DFT results

Formula, Symmetry, Case, Method, Workfunction [eV]
BaAg2, P6/mmm, "(0001) surface, ending in Ba over 2 Ag", r²SCAN, 2.4